cubic TiMnRhGe (space group F-43m) by LDA => lowest zone-center optical phonon frequency (negative if imaginary) 221.8 cm^-1
cubic Zr6AgAu (space group Pm-3), on the lattice of Ti6AgAu by HSE06 => calculated Eg 0.0 eV
monoclinic Zn5HgO6 (space group C2/m) by HSE06 => calculated direct band gap 1.235 eV
orthorhombic H3GaNF3 (space group Aem2) by WC => average electron effective mass 0.56 m₀